Computed values

crystal & theory & Al-N distance in the transition state (breaking bond) [Å] & magnitude of the transition state's imaginary frequency (rigid slab) [cm-1] & net Bader charge on the adsorbate in the transition state [e] & zero-point correction to the forward barrier [eV] \\
\hline
Al(N(CH$_{3}$)$_{2}$)2Cl* → Al(N(CH$_{3}$)$_{2}$)Cl* + N(CH$_{3}$)$_{2}$* on the Al-terminated NiAl(100) surface & rev-vdW-DF2 & 3.30 & 90 & -1.61 & -0.07 \\